Calculated properties

non-crystalline InGaZnO4 formed by cooling at 270 kelvin per picosecond, O atom (bonded to 3 In; 2.89 Å from the defect) at an O vacancy holding one H (charge +1; as H on metal; the missing O was bonded to 2 In and 2 Zn; nearest metals Zn at 1.7 Å, Zn at 2.0 Å, In at 2.1 Å, In at 3.0 Å and In at 3.5 Å) by HSE06 on r²SCAN geometries (remark: such values missed their lab check; a learned potential made the glass) → ¹⁷O quadrupolar coupling constant C_Q 7.00 MHz